DFT results

Calculations on L10 AgAu (+3% uniaxial strain along [100], other dimensions held) with MACE-MPA-0 (machine-learned potential) yield an energy relative to the unstrained cell of 6.333 meV/atom and a uniaxial stress, positive in tension of 3.513 GPa. With SevenNet-l3i5 (machine-learned potential), we obtain for Ti3Mg2O8 (P63mc, hexagonal) (-0.75% uniaxial strain along [0001]) an energy relative to the unstrained cell of 0.275 meV/atom and a uniaxial stress, positive in tension of -1.036 GPa. Calculations on CdZnSe2 (P-4m2) (+3% biaxial strain in the (001) plane, other dimensions held) with MACE-MPA-0 (machine-learned potential) yield an energy relative to the unstrained cell of 14.03 meV/atom and a mean in-plane stress, positive in tension of 2.635 GPa. Calculations on La2Si2O7 (Fd-3m) (-0.8% uniaxial strain along [001]) with r2SCAN+rVV10 yield an energy relative to the unstrained cell of 0.509 meV/atom and a uniaxial stress, positive in tension of -1.794 GPa. Calculations on a two-dimensional structure of tin(II) sulfide (+3% biaxial strain in its plane) with DFT-r2SCAN (remark: doubtful: it relaxed to a cell whose proportions differ from the given one's by over 8%) yield an energy relative to the unstrained cell of 9.737 meV/atom and a mean in-plane stress, positive in tension of 1.083 N/m. With PET-OMAD-S (machine-learned potential), we obtain for Ti3Ni4 (R-3) (+1.12% shear strain between [11-20] and [1-100]) an energy relative to the unstrained cell of 0.192 meV/atom and a shear stress of 0.441 GPa. Calculations on TaNbCo3Ga (P-6m2) (-2.4% uniaxial strain along [0001], other dimensions held) with PET-OMat-S (machine-learned potential) yield an energy relative to the unstrained cell of 8.289 meV/atom and a uniaxial stress, positive in tension of -8.643 GPa. Calculations on NaLiNb2O6 (R3) (+1.5% biaxial strain in the (11-20) plane) with MACE-MPA-0 (machine-learned potential) yield an energy relative to the unstrained cell of 2.857 meV/atom and a mean in-plane stress, positive in tension of 2.459 GPa. With DFT (LDA), we obtain for beta-quartz silicon dioxide (+1.5% uniaxial strain along [1-100]) an energy relative to the unstrained cell of 1.079 meV/atom and a uniaxial stress, positive in tension of 1.742 GPa. With Stillinger-Weber (force field), we obtain for Zn5CdS6 (P3m1, trigonal) (+3% biaxial strain in the (0001) plane) an energy relative to the unstrained cell of 15.56 meV/atom and a mean in-plane stress, positive in tension of 4.186 GPa. With PET-OMat-S (machine-learned potential), we obtain for NbTa2HfC4 (Cmmm, orthorhombic) (-3% uniaxial strain along [100]) an energy relative to the unstrained cell of 13.66 meV/atom and a uniaxial stress, positive in tension of -12.95 GPa. With PET-OMat-S+D3(BJ) (machine-learned potential), we obtain for a two-dimensional structure of ordered In0.5Ga0.5S0.5Se0.5 (+3% biaxial strain in its plane) an energy relative to the unstrained cell of 13.11 meV/atom and a mean in-plane stress, positive in tension of 2.072 N/m. With SevenNet-0+D3(BJ) (machine-learned potential), we obtain for ordered Na0.25Li0.75H (Pmmm, orthorhombic) (+1.5% biaxial strain in the (100) plane) an energy relative to the unstrained cell of 1.399 meV/atom and a mean in-plane stress, positive in tension of 1.683 GPa. Calculations on indium(III) arsenide (-2.4% biaxial strain in the (001) plane) with DFT-PBEsol yield an energy relative to the unstrained cell of 7.949 meV/atom and a mean in-plane stress, positive in tension of -1.914 GPa. With DFT-r2SCAN, we obtain for karrooite (magnesium dititanate) (-2% biaxial strain in the (100) plane) an energy relative to the unstrained cell of 8.416 meV/atom and a mean in-plane stress, positive in tension of -5.742 GPa. With MACE-MPA-0 (machine-learned potential), we obtain for ordered Mo5Ge1.5Si1.5 (Fmm2, orthorhombic) (-1.6% uniaxial strain along [100]) an energy relative to the unstrained cell of 3.207 meV/atom and a uniaxial stress, positive in tension of -4.477 GPa.